Simulation summary

According to HSE06-D3(BJ)//r2SCAN+rVV10, the ligand transfer O* + BBr3 → O-BBr2* + Br*, which hands Br to a top Sn atom (originally bonded to 5 O) on clean rutile SnO2(110) surface (1.29 nm² surface cell) (remark: not checked against measurements; sensitive to the slab's thickness) has an adsorption energy of the reactant in the initial state, negative when bound of -1.38 eV and an E(product) − E(separated reactants) of -3.55 eV.
According to PW6B95-D3(BJ)//ωB97X-D3(BJ), an intermediate of the gas-phase ligand exchange Zr(C2H5)Cl3 + Zn(C2H5)2 → Zr(C2H5)2Cl2 + Zn(C2H5)Cl (singlet, with both the old and the new bonds, off the path) (remark: not checked against measurements) has a 298 K enthalpy referenced to the isolated reactants of -52.3 kJ/mol.